## Ni2SrBaP2 in P-3m1
DFT (r2SCAN) results
ε2^inter(3 eV): 4.3
ε2^inter(5 eV): 5.8

## AlInNi2La2 in Cm
DFT (r2SCAN) results
ε2^inter(0.5 eV): 44
ε2^inter(0.75 eV): 39
ε2^inter(1 eV): 30
ε2^inter(1.25 eV): 28
ε2^inter(1.5 eV): 24
ε2^inter(2 eV): 19

## GaV6Si in Pm-3
DFT (r2SCAN) results
ε2^inter(3 eV): 21
ε2^inter(5 eV): 9.1

## TaS5 in P21/m
r²SCAN+rVV10 results
ε2^inter(0.5 eV): 2.8
ε2^inter(0.75 eV): 0.93
ε2^inter(1 eV): 0.48
ε2^inter(1.25 eV): 0.87
ε2^inter(1.5 eV): 3.9
ε2^inter(2 eV): 6.6

## Mg2NiRh in P4/mmm
DFT (r2SCAN) results
ε2^inter(0.5 eV): 54
ε2^inter(0.75 eV): 36
ε2^inter(1 eV): 31
ε2^inter(1.25 eV): 27
ε2^inter(1.5 eV): 24
ε2^inter(2 eV): 16

## NdLiGe2 in Pnma
DFT (r2SCAN) results
ε2^inter(3 eV): 17
ε2^inter(5 eV): 10

## Ru3Zr7 in P6_3mc
DFT (r2SCAN) results
ε2^inter(3 eV): 19
ε2^inter(5 eV): 9.1

## RuZr2Y in Immm
DFT (r2SCAN) results
ε2^inter(3 eV): 16
ε2^inter(5 eV): 9.7

## PtRh2 in Pnma
DFT (r2SCAN) results
ε2^inter(3 eV): 14
ε2^inter(5 eV): 4.2

## CuPdTi4 in P4/mmm
DFT (r2SCAN) results
ε2^inter(3 eV): 12
ε2^inter(5 eV): 7.7

## V3SiC2 in P6_3/mmc
DFT (r2SCAN) results
ε2^inter(0.5 eV): 88
ε2^inter(0.75 eV): 47
ε2^inter(1 eV): 29
ε2^inter(1.25 eV): 25
ε2^inter(1.5 eV): 18
ε2^inter(2 eV): 13

## La2Zn4Ga3Al in P-4m2
DFT (r2SCAN) results
ε2^inter(0.5 eV): 33
ε2^inter(0.75 eV): 29
ε2^inter(1 eV): 30
ε2^inter(1.25 eV): 27
ε2^inter(1.5 eV): 24
ε2^inter(2 eV): 25